Calculated properties

Compound  Symmetry  Case  Theory  Remark  Result
G-La2Si2O7  P2_1/c, no. 14  valence-band holes  HSE06+SOC  The holes are so heavy that they may hop rather than move in bands, which the calculation assumes  thermoelectric power at 600 K and a carrier density of 1e+18 cm⁻³ 799 μV K⁻¹; thermoelectric power at 600 K and a carrier density of 1e+19 cm⁻³ 601 μV K⁻¹; thermoelectric power at 600 K and a carrier density of 1e+20 cm⁻³ 403 μV K⁻¹; thermoelectric power at 600 K and a carrier density of 1e+21 cm⁻³ 204 μV K⁻¹
Cu2HgSnTe3Se  Cm, no. 8  negative charge carriers (e⁻)  HSE06+SOC  -  thermoelectric power at 600 K and a carrier density of 1e+18 cm⁻³ -149 μV K⁻¹; thermoelectric power at 600 K and a carrier density of 1e+19 cm⁻³ -178 μV K⁻¹; thermoelectric power at 600 K and a carrier density of 1e+20 cm⁻³ -78 μV K⁻¹